Calculated properties

Na₂AgCuO₄ (Amm2, no. 38), +1.5% isotropic strain within the (100) plane; SevenNet-0 (machine-learned potential); energy relative to the unstrained cell 1.626 meV/atom; mean in-plane stress, positive in tension 1.121 GPa
ordered Hf₀.₅Ti₀.₅Si₂ (Amm2, no. 38), -0.5% uniaxial deformation along [001]; GGA-PBE; energy relative to the unstrained cell 0.210 meV/atom; uniaxial stress, positive in tension -0.745 GPa
Ge4SSe3 (Pm), +1.2% uniaxial strain along [100]; rVV10; energy relative to the unstrained cell 0.201 meV/atom; uniaxial stress, positive in tension 0.216 GPa
B₂NP (R3m, no. 160), -2% isotropic strain within the (0001) plane; PET-MAD-S 1.6 (machine-learned potential); energy relative to the unstrained cell 11.13 meV/atom; mean in-plane stress, positive in tension -10.37 GPa